At the rev-vdW-DF2 level, BaGe₂ [P6/mmm] (remark: doubtful) shows a ⟨vF⟩ of 5.419 10⁵ m/s.

At the r²SCAN+rVV10 level, HfN [P6₃/mmc] (-1.5% uniaxial strain along [0001]) (remark: doubtful) shows a ⟨vF⟩ of 5.202 10⁵ m/s.

According to r2SCAN, AgInSe2 [P3m1] has a ⟨vF⟩ of 2.776 10⁵ m/s.

At the TM level, AuZn₂Sn [P4/mmm] (on the lattice of AuZn2Ag) (remark: doubtful) shows a ⟨vF⟩ of 11.56 10⁵ m/s.

According to optB88-vdW, AgInBi [R3m] (remark: doubtful) has a ⟨vF⟩ of 9.560 10⁵ m/s.

According to r²SCAN+rVV10, TiSe₂ [R3̄m] (+0.8% biaxial strain in the (0001) plane) has a ⟨vF⟩ of 3.367 10⁵ m/s.

At the r2SCAN level, PdSe [P6₃/mmc] (remark: doubtful) shows a ⟨vF⟩ of 4.598 10⁵ m/s.

At the LDA level, InBi [P6̄m2] (-1% uniaxial strain along [0001]) shows a ⟨vF⟩ of 9.404 10⁵ m/s.

According to HSE06, L12 PtCu₃ (-3% uniaxial strain along [110]) (remark: doubtful) has a ⟨vF⟩ of 8.641 10⁵ m/s.

According to LDA, AgNiIn2 [P3m1] (remark: doubtful) has a ⟨vF⟩ of 5.608 10⁵ m/s.

According to r2SCAN, YAu₂Al [Fm3̄m] (remark: doubtful) has a ⟨vF⟩ of 8.508 10⁵ m/s.

At the LDA level, Au3Ag [Pmm2] shows a ⟨vF⟩ of 10.65 10⁵ m/s.